Q: What does HSE06@PBE give for trigonal As2HgO6 [P-31m, no. 162]?
A: The calculated VBM–CBM gap is 2.40 eV.

Task: estimate the r2SCANh result for orthorhombic CaMgO2 [Pmmn, no. 59].
Answer: calculated VBM–CBM gap 5.90 eV

Q: What does r2SCAN+D3(BJ)-ATM give for tetragonal CdK2S4Sn [I-42m, no. 121] (at 1.5 GPa)?
A: The calculated VBM–CBM gap is 2.78 eV.
In the lab, CdK2S4Sn (monoclinic) at ambient pressure shows a band gap of 2.2 eV.

Task: estimate the DFT (LDA) result for trigonal Bi2Cd2Sr [P-3m1, no. 164].
Answer: calculated VBM–CBM gap 0.00 eV

Q: What does DFT-r2SCAN give for hexagonal BaNiO3 [P63mc, no. 186] (+2% (0001) biaxial strain) (remark: doubtful)?
A: The calculated VBM–CBM gap is 1.74 eV.

Task: estimate the DFT-r2SCAN result for Rb2TlInO4 [P2/m].
Answer: calculated VBM–CBM gap 1.67 eV

Q: What does DFT-HSE06 give for orthorhombic AgC2N3 [Pnma, no. 62] (under uniaxial strain of -2% in the [001] direction)?
A: The calculated VBM–CBM gap is 4.96 eV.

Q: What does PBEsol+DMFT give for orthorhombic Si2TiW [Imm2, no. 44]?
A: The calculated VBM–CBM gap is 0.00 eV.

Q: What does DFT-HSE06 give for tetragonal Cu2MnPt [I4/mmm, no. 139] (under uniaxial strain of +4.5% in the [110] direction)?
A: The calculated VBM–CBM gap is 0.00 eV.

Q: What does N12-SX give for cubic Al4N3P [P-43m, no. 215] (+0.75% (001) biaxial strain)?
A: The calculated VBM–CBM gap is 0.52 eV.

Q: What does DFT-HSE06 give for BiBr3 [C2/m]?
A: The calculated VBM–CBM gap is 3.48 eV.

Task: estimate the DFT-HSE06 result for MgCd2Zn2Se5 [Imm2].
Answer: calculated VBM–CBM gap 2.14 eV